Formula  Symmetry  System  Theory  Remark  Result
cubic AlP  -  vacancy on Al's site, 1E20 defects/cc, defect charge -3, free-carrier scattering off  r2SCAN + T-matrix and Boltzmann transport  this method missed its lab check on dopants that give free carriers; the defect's scattering is probably a little low; the change in the bonds probably reaches beyond the atoms calculated; a lower structure may have been missed; this charge state may not be the stable one  average phonon-defect scattering rate at 1 THz 0.36 ns⁻¹; average phonon-defect scattering rate at 1.5 THz 1.9 ns⁻¹; average phonon-defect scattering rate at 2 THz 6.8 ns⁻¹; average phonon-defect scattering rate at 3 THz 52 ns⁻¹; average phonon-defect scattering rate at 4 THz 120 ns⁻¹; average phonon-defect scattering rate at 6 THz 110 ns⁻¹
amorphous Si2N2O with 1.7 NH2, 3.4 OH and 3.4 NH per nm²  -  C atom (in C2H4O; bonded to 3 H and C) of reacted MeCHO (turned into C2H6NO (with NH2 from the slab, on Si)), adsorbed at an areal density of 0.85/nm²  r2SCAN ΔSCF on r2SCAN+rVV10 geometries  not checked against measurements; one small patch, and a learned potential made the glass; the surface is metastable, as it has a lower form; other products may be lower  core-level C 1s binding-energy shift (relative to C bonded to 3 H and C in gaseous MeCHO) -1.33 eV; initial-state part of the C 1s shift (relative to C bonded to 3 H and C in gaseous MeCHO) -0.28 eV; final-state (screening) part of the C 1s shift (relative to C bonded to 3 H and C in gaseous MeCHO) -1.05 eV
P4mm PbTiO₃(001) slab between two RuO₂-terminated SrRuO₃(001) electrodes held at the same potential  -  21 cation planes thick, ending in PbO, cubic perovskite SrRuO3 strained to fit the film, abrupt single-domain model, planes counted from the interface that the polarization points away from  r2SCAN+rVV10  not checked against measurements  DOS(EF) of cation plane 7 9e-07 per eV per cation; DOS(EF) of cation plane 8 7.6e-07 per eV per cation; DOS(EF) of cation plane 9 4.9e-08 per eV per cation; DOS(EF) of cation plane 10 4.7e-08 per eV per cation; DOS(EF) of cation plane 11 1e-08 per eV per cation; DOS(EF) of cation plane 12 1.3e-07 per eV per cation
cubic BAs  F-43m  Ti on B's site, neutral, 1 unpaired electron, Ti relaxed off the site, like an interstitial beside a vacancy, 1e20 defects/cm³  PBEsol (partly with r2SCAN force constants) + T-matrix and Boltzmann transport  the same calculation in r2SCAN missed its lab check; leaves out scattering by the defect's spin or reorientation; rough, as its electronic state depends on the k-points; sensitive to a small gap between the defect's levels  lattice thermal conductivity reduction at 300 K 94 %; added lattice thermal resistivity Δ(1/κL) at 300 K 12 m K/kW